With ωB97X-D3(BJ), we obtain for gaseous Nb(NtBu)H3⁻ (doublet, anion of: (tert-butylimido)trihydridoniobium) a lowest spin population from Hirshfeld analysis for a terminal hydrogen attached to the niobium centre of 0.01 and a maximum spin population from Hirshfeld analysis on one lone hydrogen atom attached to the central niobium atom of 0.03.